First-principles data

KAuC2 (P4/mmm, tetragonal) / r2SCAN / electron effective mass m*: 0.42 m₀
cadmium oxide (P63/mmc, hexagonal) / r2SCAN / electron effective mass m*: 0.12 m₀; vs expt.: CdO (Fm-3m): electron mass = 0.14 m_e
Rb2CaP4O12 (I-4) / r2SCAN / electron effective mass m*: 0.54 m₀
HfAt2O7 (Cmcm) / r2SCAN / electron effective mass m*: 1.40 m₀
Na4In3GaS8 (R-3m) / r2SCAN / electron effective mass m*: 0.41 m₀
Cs2BaCu2Cl6 (C2/m) / r2SCAN+rVV10 / electron effective mass m*: 0.48 m₀
K4O(NO2)2 (Ccce, orthorhombic) / r2SCAN / electron effective mass m*: 23.00 m₀
Cs3NaTh2S6 (C2/m, monoclinic) / r2SCAN+rVV10 / electron effective mass m*: 0.76 m₀